Task: estimate the r2SCAN result for NbMo4 (#166).
Answer: compression modulus 253 GPa

Q: What does r2SCAN give for BaSrPb2O6 (#31)?
A: The compression modulus is 119 GPa.